SrCa3Mg8 (space group P3m1) | PBE (remark: doubtful: it includes the strain energy of another functional's geometry) | energy of mixing ΔE_mix (reference states: SrMg2 and CaMg2, both in space group P63/mmc): 3.147 meV per atom